the reaction AlH3(N(CH3)3)* → AlH3* + N(CH3)3* on Al-terminated Al3Ti(110) precovered with 7.1 CH3 per nm², 1.4 nm² cell
functional: rev-vdW-DF2
remark: the layer has a lower arrangement that the search missed; the search may have missed a lower arrangement of the layer; the layer is metastable
length of the breaking Al-N bond in the transition state: 3.02 angstrom
ν‡ (magnitude of the imaginary frequency, fixed slab): 24 cm^-1
ZPE correction to E_a,fwd: -0.06 eV